DFT results

the conversion of adsorbed (CH3)3CNH2 to adsorbed CH3C(CH2)(CH3)NH2 plus adsorbed hydrogen on Ru(0001) covered beforehand by 1.3 COD per nm² (1.59 nm² cell, cod: 1,5-cyclooctadiene) was studied in rev-vdW-DF2 (remark: this method missed its lab check on clean surfaces' barriers; any barrier to entering the layer is left out), where its energy of the transition state relative to the gas-phase reactant equals -0.53 eV.